| Crystal | System | Method | Remark | QTAIM charge of the attacked Na center [e] | Partial charge (Bader) on the leaving O [e] | Partial charge (Bader) on the molecule's N [e] | Bader charge of the transferred hydrogen [e] |
|---|---|---|---|---|---|---|---|
| Na2Si2O5 in the amorphous state | reaction Na-O + NH3 → Na-NH2 + H-O of one molecule with one Na-O bond, at one 2.27 Å bond picked for a low transition state, with the attacked Na bonded to 4 O, and the leaving O to 1 Si and 3 Na at angles of 88°, 120° and 139° to the bond, with the molecule beside it, before it reacts | r2SCAN+rVV10 | a learned potential made the glass; other bonds change too | 0.88 | -1.60 | -1.40 | 0.49 |